ZrCp(NMe2)3 adsorbed on β-Si3N4(0001) with 6.0 F and 6.0 NH per nm², molecular adsorption, coverage 0.67 nm⁻² / HSE06-D3//r²SCAN+rVV10 (remark: not checked against measurements) / adsorption energy (negative if bound): -0.77 eV
amorphous Ga-Zn mixed oxide with a molar Ga-to-Zn ratio of 1:5, Zn atom (bonded to 3 O; 3.90 Å from the defect) at an O vacancy (charge +2; the missing O was bonded to 4 Zn; nearest metals Zn at 2.3 Å, Zn at 2.7 Å, Zn at 2.8 Å, Zn at 3.4 Å and Zn at 3.7 Å) / r2SCAN (remark: not checked against measurements; a learned potential made the glass; without the cell's charged background, about 0.2 eV higher per unit of positive charge; with the core hole its sign may differ) / Zn 1s XPS binding energy shift (initial-state approximation) referenced to the mean of all Zn sites in the defect-free film: 0.03 eV / initial-state ΔBE(Zn 1s) vs. the same atom without the defect: -0.52 eV
water molecule taken up intact or as two OH groups by an amorphous oxide of indium, gallium and zinc in the atomic ratio 1:3:2, at a site beside a void where it rests at charge 0 as two hydroxyls, with O bonded to Ga at 1.89 Å, Zn at 2.00 Å, Zn at 2.28 Å, and O bonded to Ga at 1.94 Å, Zn at 1.99 Å, Fermi level at the conduction band minimum, against water vapour / HSE06 (remark: a learned potential made the glass; not checked against measurements, and a related check on crystals missed; without dispersion; one site in one model) / formation energy in charge state 0: -1.08 eV
CH3OH adsorbed on Si-terminated tetragonal WSi2(112) / detailed balance with unit sticking on r²SCAN+rVV10//rev-vdW-DF2 (remark: the same calculation in rev-vdW-DF2 missed its lab check on binding energies) / log10 of the desorption rate constant in s⁻¹ at 200 °C: 7.7 / log10 of the desorption rate constant in s⁻¹ at 300 °C: 9.1 / log10 of the desorption rate constant in s⁻¹ at 400 °C: 10.0
pyrite-type NiP$_{2}$, r2SCAN-optimized geometry / PBEsol + Boltzmann transport with a constant relaxation time (remark: the same calculation in r2SCAN missed its lab check on Hall coefficients for a constant mean free path; it has a gap, or nearly one, in some functional, so may be no metal) / weak-field ordinary Hall coefficient at 295 K: 139 ×10⁻¹⁰ m³/C
amorphous Al2O3 with 7.2 F per nm², surface F atom (bonded to 2 Al; level with the surface's top heavy atom; one of 2 alike) / r²SCAN+rVV10 (remark: one small patch, and a learned potential made the glass; the surface is metastable, as it has a lower form) / shortest F–Al bond: 1.72 Å / distance from F to its farthest bonded Al neighbor: 2.03 Å
clean MgO(100) surface, etch step SOCl2(g) → Cl (on 1 Mg) + SOCl (on 2 Mg and 1 O) (SOCl2 breaking its S-Cl bond), in-plane cell area of 1.41 nm² / r²SCAN+rVV10 (remark: charges from the smooth valence density) / transition-state Bader charge summed over all atoms of the incoming gas: -0.49 e / total Bader charge of the gas-derived atoms in the adsorbed product state: -0.41 e
the aqueous cleavage of the Si-Ge bond of SiH(SiH3)2-GeH3 (a cluster model of SiGe) by HF, 3 further explicit waters, etchant at 1 mol/L, associative path / r²SCAN-D4/SMD//B3LYP-D4 (remark: this method missed its lab check; no saddle was found, so a constrained structure stands in for it; in ωB97M-V/SMD it lies below a neighboring minimum, so is no barrier from that side) / Gibbs free energy of TS2 (Si–Ge bond cleavage) relative to the separated reactants at 25 °C: 104.1 kJ/mol
amorphous SiO2 on amorphous InGaZnO4 (model 2), In atom (bonded to 5 O at 2.12 to 2.19 Å and 1 F at 2.36 Å; bonded to the added F; 1.8 Å into the amorphous InGaZnO4 from the interface) at an O vacancy with added 2 F (charge 0; 1.5 Å into the amorphous InGaZnO4 from the interface) in a stack / HSE06 ΔSCF (remark: atoms' shifts narrowly missed their lab check; one small model of the interface; includes a wider rearrangement of the stack) / ΔBE (In 3d, same atom, with defect minus without): 0.68 eV
silanol-terminated α-quartz SiO$_{2}$(0001) slab (geminal SiOH: 9.7 nm⁻²), surface O atom (bonded to H and Si, and to Zr of the adsorbate; donating an H bond to O; 0.1 Å above the adsorbate-free surface's top heavy atom; one of 2 alike) beside intact adsorbed ZrCl4, areal coverage of 0.70 per square nanometer / r²SCAN ΔSCF on r²SCAN+rVV10 geometries (remark: its lab check passed, but had no case like this) / O 1s core-level binding energy (CLBE, from the surface's pre-adsorption vacuum level, aligned to one measured peak): 538.91 eV / O 1s binding energy shift relative to the substrate peak: 0.90 eV / O 1s XPS shift due to initial-state effects, measured from the substrate's own peak: 0.84 eV / final-state relaxation term in BE(O 1s) − BE(substrate O 1s): 0.06 eV
thermal atomic layer deposition of MoSi$_{2}$ from Mo(PF$_{3}$)$_{6}$ followed by SiH$_{4}$ on the Si-terminated (112) surface of tetragonal MoSi$_{2}$, doses: 10 Pa for 2 s then 100 Pa for 10 s, with 5 s purges / a mean-field microkinetic model on optB88-vdW//rev-vdW-DF2 (worse than guessing on published processes) (remark: this model missed its lab check; saturation is unsure, as dense layers rebuild the surface; no growth of MoSi2; that may be false, as this functional puts deposition too far uphill) / net Mo gain per ALD cycle at a substrate temperature of 100 °C: 0.00 atoms/nm² / net Si gain per ALD cycle at a substrate temperature of 100 °C: 0.00 atoms/nm² / net Mo gain per ALD cycle at a substrate temperature of 200 °C: 0.00 atoms/nm² / net Si gain per ALD cycle at a substrate temperature of 200 °C: 0.00 atoms/nm² / net Mo gain per ALD cycle at a substrate temperature of 400 °C: 0.00 atoms/nm² / net Si gain per ALD cycle at a substrate temperature of 400 °C: 0.00 atoms/nm²
wurtzite GaN (space group P6$_{3}$mc, hexagonal), O$_{\mathrm{N}}$-F$_{\mathrm{N}}$, energetically preferred configuration in each charge state / HSE06 (remark: the pair may not be bound; not checked against measurements) / minimum principal component of the elastic dipole tensor, charge state +3, Fermi level at the valence band maximum (positive for expansion): 5.7 eV / middle eigenvalue of the elastic dipole tensor, charge state +3, E$_{F}$ at the valence band maximum (positive for lattice expansion): 13.9 eV / largest principal value of the elastic dipole tensor in charge state +3 with the Fermi level at the VBM (positive for lattice expansion): 14.3 eV
bare RuAl(110), O atom (bonded to C, and to 2 Al and Ru of the surface) of intact adsorbed acetone, coverage 1.00 per nm² / r²SCAN on r²SCAN+rVV10 geometries / ground-state partial charge on O from Bader analysis: -1.34 e / q$_{Bader}$(O) with the core hole (hole charge included): -0.85 e / increase in the adsorbate's Bader electron population with the core hole (an overestimate of the charge transfer): 0.58
MeCHO adsorbed on bare W(110), coverage 0.88 per nm², intact / rev-vdW-DF2 / shortest interfacial O-W bond, adsorbate O to substrate W: 2.08 Å
monoclinic HfO2 (space group P21/c), C on Hf's site, charge -4, C relaxed off the site, like an interstitial beside a vacancy / r2SCAN / on-site IFC of C (softest axis): 11.6 eV/Å² / on-site force constant of C along the intermediate principal axis: 22.5 eV/Å² / maximum principal value of the onsite force-constant tensor Φ$_{ii}$ of the carbon atom: 33.0 eV/Å²
gas-phase ion-pair formation e⁻ + AlCpCl2 → AlCl2⁻ + Cp⁺ + e⁻ / B2GP-PLYP-D3(BJ)//ωB97X-D3(BJ) (remark: not checked against measurements) / thermodynamic energy threshold E$_{thr}$ at 0 K: 9.34 eV